Simulation summary

At the HSE06 level, Hf substituting for Cu in CuAlTe2 (space group I-42d) (1 in 10) shows a net magnetic moment of the simulation cell (spin only) of 3 μB and a largest on-site spin moment of 1.099 μB.
According to PBEsol, a neutral As vacancy (site 4 of 4) in a sheet of GeAs2 (48-atom supercell) has a net magnetic moment of the simulation cell (spin only) of 1 μB and a largest on-site spin moment of 0.123 μB.
According to PBEsol, Na substituting for Ta in B-Ta2O5 (space group #15) (1 out of 8) has a net magnetic moment of the simulation cell (spin only) of 4 μB and a largest on-site spin moment of 1.056 μB.
At the r2SCAN level, Au substituting for Ni (site 2 of 4) in MnFe6Ni7 intermetallic (space group #123) (Au doping level: 14.3%) (remark: doubtful) shows a net magnetic moment of the simulation cell (spin only) of 24.99 μB.
At the TASK level, Ge substituting for V in scheelite-type YVO4 (space group I41/a) (25% Ge) shows a net magnetic moment of the simulation cell (spin only) of 1 μB and a largest on-site spin moment of 0.142 μB.
According to PBEsol, a neutral Mg vacancy (next to 12 Co and 4 Mg) in Mg3HfCo8 intermetallic (space group #156) (36-atom supercell) (remark: doubtful) has a net magnetic moment of the simulation cell (spin only) of 27.04 μB.
At the WC level, In substituting for Zn in zinc aluminum telluride (ZnAl2Te4) (space group #111) (1 out of 4) (remark: doubtful) shows a net magnetic moment of the simulation cell (spin only) of 0.319 μB and a largest on-site spin moment of 0.047 μB.
At the r2SCAN level, Si substituting for Bi in KBiO2 (space group C2/c) (1 in 8) shows a net magnetic moment of the simulation cell (spin only) of 1 μB and a largest on-site spin moment of 0.045 μB.
At the r2SCAN+D3(BJ) level, Al substituting for Si in CuInSiO4 (space group #74) (1 out of 6) shows a net magnetic moment of the simulation cell (spin only) of 1 μB and a largest on-site spin moment of 0.240 μB.
According to LDA, a neutral O vacancy (next to 1 In, 1 Mo and 1 Sb) in MoIn2SbO8 (space group Cmmm) (24-atom cell) (remark: not the ground state; doubtful) has a net magnetic moment of the simulation cell (spin only) of 0.186 μB and a largest on-site spin moment of 0.106 μB.
According to HSE06, La substituting for Eu in EuHCl (space group #129) (1 out of 8) (remark: doubtful) has a net magnetic moment of the simulation cell (spin only) of 49.5 μB and a largest on-site spin moment of 6.728 μB.
At the PBEsol level, a neutral Li interstitial in TiSiO4 (space group F-43m) (24-atom cell) shows a net magnetic moment of the simulation cell (spin only) of 1 μB and a largest on-site spin moment of 0.176 μB.